1. amorphous In-Ga-Zn oxide (In:Ga:Zn = 1:1:4), O atom (bonded to 2 In and 2 Zn; 4.00 Å from the defect) at an O vacancy holding one H (charge -1; as H on metal; the missing O was bonded to 1 Ga and 2 Zn; nearest metals Ga at 1.6 Å, Zn at 1.7 Å, Zn at 2.3 Å, Zn at 3.1 Å and Zn at 3.2 Å): r2SCAN (remark: not checked against measurements; a learned potential made the glass; metals trap two of the electrons, and in HSE06 such forms are almost never as stable as charge +1; without the cell's charged background, about 0.2 eV higher per unit of positive charge; with the core hole its sign may differ) O 1s BE shift (initial state only) vs. mean O BE of the defect-free film -0.23 eV, initial-state chemical shift of the O 1s XPS binding energy from the same atom's defect-free value -0.02 eV
2. amorphous In-Ga-Zn oxide (In:Ga:Zn = 10:1:1), In atom (bonded to 6 O; 2.29 Å from the defect) at an O vacancy (charge +2; the missing O was bonded to 4 In; nearest metals In at 2.0 Å, In at 2.2 Å, In at 2.3 Å, In at 2.3 Å and Ga at 3.4 Å): HSE06 on r2SCAN geometries (remark: such values missed their lab check, which had only other elements; a learned potential made the glass) C_Q(¹¹⁵In) -144 MHz